Simulation summary

## CrMnAs2 (Pmn21), +1% biaxial strain in the (100) plane, other dimensions held
HSE06 hybrid DFT results
remark: doubtful: it relaxed to a cell whose proportions differ from the given one's by over 8%
density of states N(E) averaged over approximately E_F ± 0.2 eV: 0.252 states/eV per atom
DOS spin polarization near E_F: 90.24 %
maximum atom-resolved spin moment: 4.183 Bohr magnetons
strain energy: 2.277 meV atom⁻¹
average of the two in-plane principal stresses (tension taken as positive): 1.989 GPa

## zinc-blende InP, strained +6.75% in shear between [001] and [110]
TASK results
harmonic average of the effective mass of holes over crystal directions: 0.239 mₑ
observed: unstrained InP (F-43m): hole mass = 0.56 m_e (300 K)

## C₄H₅N₃O₂ (P1, triclinic), at a pressure of 6 GPa
RS-DDH results
computed band-gap energy: 3.85 eV

## PtSeO4 (Cmcm), at 2.5 GPa
r2SCAN+rVV10 results
atomic volume: 11.5 A^3/atom